First-principles data

crystal, system, method, remark, XPS chemical shift of Hf 4f7/2 from the substrate component [eV]
hydroxylated (001) surface of monoclinic HfO₂ with 7.6 bridging OH groups per nm², "surface Hf atom (bonded to 6 O, and to F of the adsorbate; 1.5 Å below the adsorbate-free surface's top heavy atom) beside reacted MoF6 (split into F5MoO (with O from the slab, on Hf) and F (on Hf)), adsorbed at an areal density of 0.95/nm²", PBEsol ΔSCF on r2SCAN+rVV10 geometries, "its lab check passed, but had no case like this; other products may be lower; less sure for a transition metal in a compound", 0.52